Computed values

When the gas-phase reaction Mo(N(CH3)2)4 + cyclo[NHSiH2NHSiH2] → Mo(NHSiH2NHSiH2N(CH3)2)(N(CH3)2)3 (second reactant: a molecular model of a silazane ring of two Si; surface modeled: silicon nitride) is calculated with PBE0-D3(BJ)//ωB97X-D3(BJ) (remark: not checked against measurements; a structure keeps a stray imaginary mode; part of the path wasn't followed, so the barrier may be higher; one step's saddle wasn't found in DFT), the transition-state enthalpy at 298 K (relative to the separated reactants, singlet path, step 1 of 2) is -4.8 kJ/mol.

We ran PW6B95-D3(BJ)//ωB97X-D3(BJ) on the gas-phase ligand exchange HfCl4 + BBr3 → HfBrCl3 + BBr2Cl (remark: not checked against measurements) and found that its transition-state enthalpy at 298 K (relative to the separated reactants, singlet path, step 2 of 2) is -4.3 kJ/mol.

When gas-phase ligand exchange between ZrCl₄ and SiF₄ to form ZrCl₃F and SiClF₃ is calculated with PBE0-D3(BJ)//ωB97X-D3(BJ) (remark: not checked against measurements; part of the path wasn't followed, so the barrier may be higher), the transition-state enthalpy at 298 K (relative to the separated reactants, singlet path) is 66.5 kJ/mol.

We ran ωB97M-V//ωB97X-D3(BJ) on the gas-phase ligand exchange via proton transfer NbI₅ + HN(CH₃)₂ → Nb(N(CH₃)₂)I4 + HI (remark: this method missed its lab check on activation energies; one step's saddle wasn't found in DFT) and found that its transition-state enthalpy at 298 K (relative to the separated reactants, singlet path, step 2 of 2) is 10.3 kJ/mol.

We ran CCSD(T)//ωB97X-D3(BJ) on the gas-phase ligand exchange ReF6 + AlH3 → ReHF5 + AlH2F (remark: not checked against measurements; strong spin-orbit coupling is left out; its basis overbinds saddles with such heavy atoms, so the barrier is probably too low) and found that its transition-state enthalpy at 298 K (relative to the separated reactants, doublet path, step 1 of 2) is -6.1 kJ/mol.

We ran r2SCAN-D4//ωB97X-D3(BJ) on the gas-phase ligand exchange Co(acac)2 + SiH₂I₂ → Co(acac)I + SiH₂IOC(CH₃)(CHC(CH₃)(O)) (acac: acetylacetonate) (remark: not checked against measurements) and found that its transition-state enthalpy at 298 K (relative to the separated reactants, quartet path, step 1 of 2) is 6.9 kJ/mol.

When the gas-phase protolysis W(NH2)2Cl4 + NH3 → W(NH2)3Cl3 + HCl is calculated with PW6B95-D3(BJ)//ωB97X-D3(BJ) (remark: the same calculation in ωB97M-V missed its lab check on activation energies), the transition-state enthalpy at 298 K (relative to the separated reactants, singlet path, step 2 of 2) is 13.5 kJ/mol.

We ran PBE0-D3(BJ)//ωB97X-D3(BJ) on the gas-phase silylation reaction Ta(N(CH₃)₂)5 + SiH₂Cl₂ → Ta(N(CH₃)₂)4(SiHCl₂) + HN(CH₃)₂ (remark: not checked against measurements) and found that its transition-state enthalpy at 298 K (relative to the separated reactants, singlet path, step 2 of 2) is 74.4 kJ/mol.

We ran r2SCAN-D4//ωB97X-D3(BJ) on the gas-phase ligand exchange MoH2(EtCp)2 + AlH3 → MoH3(EtCp) + AlH2(EtCp) (remark: not checked against measurements) and found that its transition-state enthalpy at 298 K (relative to the separated reactants, singlet path, step 1 of 2) is 67.5 kJ/mol.

When the gas-phase ligand exchange Ir(EtCp)(CO)2 + AlH3 → IrH(CO)2 + AlH2(EtCp) is calculated with PBE0-D3(BJ)//ωB97X-D3(BJ) (remark: not checked against measurements; one step's saddle wasn't found in DFT), the transition-state enthalpy at 298 K (relative to the separated reactants, singlet path, step 1 of 2) is 19.1 kJ/mol.

When gas-phase ligand exchange between RhCl(CO)₂ and SiF₄ to form RhF(CO)₂ and SiClF₃ is calculated with CCSD(T)//ωB97X-D3(BJ) (remark: not checked against measurements; its basis overbinds saddles with such heavy atoms, so the barrier is probably too low), the transition-state enthalpy at 298 K (relative to the separated reactants, singlet path, step 1 of 2) is 2.3 kJ/mol.

We ran r2SCAN-D4//ωB97X-D3(BJ) on the gas-phase protolysis Pt(MeCp)(CH3)Cl2 + HCl → Pt(MeCp)Cl3 + CH4 (remark: the same calculation in ωB97M-V missed its lab check on activation energies) and found that its transition-state enthalpy at 298 K (relative to the separated reactants, singlet path, step 1 of 2) is 144.1 kJ/mol.

We ran r2SCAN-D4//ωB97X-D3(BJ) on the gas-phase reaction Hf(CH3)2Cp2 + SiCl(OSiH3)3 → Hf(CH3)2CpCl + Si(OSiH3)3(cyclo[CHCHCHCHCH]) (second reactant: a molecular model of a chloride; surface modeled: silica) (remark: not checked against measurements) and found that its transition-state enthalpy at 298 K (relative to the separated reactants, singlet path, step 2 of 2) is 130.3 kJ/mol.

When gas-phase ligand exchange between MoO₂I₂ and TiCl₄ to form MoO₂ClI and TiCl₃I is calculated with PBE0-D3(BJ)//ωB97X-D3(BJ) (remark: not checked against measurements), the transition-state enthalpy at 298 K (relative to the separated reactants, singlet path, step 2 of 2) is 27.0 kJ/mol.

When the formation of Ru(SiClF₂)Cl(CO)₃ from RuCl₂(CO)₃ and SiF₂ via gas-phase insertion is calculated with CCSD(T)//ωB97X-D3(BJ) (ωB97X-V for some structures) (remark: the same calculation in ωB97M-V missed its lab check on activation energies; part of the path wasn't followed, so the barrier may be higher; its basis overbinds saddles with such heavy atoms, so the barrier is probably too low), the transition-state enthalpy at 298 K (relative to the separated reactants, singlet path, step 2 of 2) is -228.9 kJ/mol.

We ran PW6B95-D3(BJ)//ωB97X-D3(BJ) on the gas-phase insertion MoH2(EtCp)2 + SiF2 → MoH(SiHF2)(EtCp)2 (remark: the same calculation in ωB97M-V missed its lab check on activation energies; part of the path wasn't followed, so the barrier may be higher) and found that its transition-state enthalpy at 298 K (relative to the separated reactants, singlet path) is 14.9 kJ/mol.